With r2SCAN+rVV10, we obtain for the reaction MoO2Cl2 → MoOCl2* + O* at a full inhibitor layer of 3-hexyne (bound by hexyne → C6H9* + ½ H2; 3.3 per nm²) on Mo (110), bare (cell footprint 1.54 nm²) (remark: not checked against measurements; other bonds change too) a reaction energy (from the separated reactants to the adsorbed products) of -2.87 eV. With rev-vdW-DF2, we obtain for CH$_{3}$C(CH$_{2}$)(O)C(CH$_{2}$)CH$_{2}$* dissociation to CH$_{3}$C(CH$_{2}$)(O)C(CH)CH$_{2}$* + H* at the (10-11) surface of ruthenium (remark: not checked against measurements) a reaction energy (each species adsorbed separately) of -0.28 eV. Calculations on the reaction O-H* + Ru(EtCp)2 → O-Ru(EtCp)* + EtCpH (Ru(EtCp)2 = bis(ethylcyclopentadienyl)ruthenium) on amorphous SiO$_{2}$ with a methylated surface, used as a model of SiOCH, having 2.8 Si-CH$_{3}$ and 1.4 OH per square nanometer (cell footprint 1.45 nm²) with rev-vdW-DF2//r2SCAN+rVV10 (remark: not checked against measurements; one patch of a glass that a learned potential made; the slab may have a lower form) yield a reaction energy (from the separated reactants to the adsorbed products) of 0.27 eV, a reaction energy (from the separated reactants to the separated products) of 1.89 eV and a desorption energy of the gaseous product of 1.62 eV. With r2SCAN+rVV10//rev-vdW-DF2, we obtain for the reaction CCHC* → CHC* + C* on Rh(111) precovered with 4.0 CO per nm² (1.01 nm² of surface per periodic cell) (remark: not checked against measurements; the slab's lower magnetic state isn't used) a reaction energy (each species adsorbed separately) of 0.04 eV. With optB88-vdW//rev-vdW-DF2, we obtain for the reaction Ir(EtCp)(cod)* → Ir(cyclo[CCH2CH2CHCHCH2CH2CH])(EtCp)* + H* on Ir(111) (cod: 1,5-cyclooctadiene) (remark: this method puts whole depositions too far uphill) a reaction energy (each species adsorbed separately) of -2.39 eV. With rev-vdW-DF2//r2SCAN+rVV10, we obtain for the reaction Si(nBu)(OH)3 → Si(nBu)(OH)2* + OH* (Si(nBu)(OH)3 = butyltrihydroxysilane) on Cu (111), bare (cell footprint 0.88 nm²) (remark: not checked against measurements) a reaction energy (from the separated reactants to the adsorbed products, with the surface annealed) of 0.17 eV. Calculations on the reaction NbCp(CO)* → Nb(CO)* + (Cp)* on Si-terminated NbSi2(10-12) with optB88-vdW//rev-vdW-DF2 (remark: this method puts whole depositions too far uphill; the surface itself rearranges) yield a reaction energy (each species adsorbed separately) of 1.50 eV.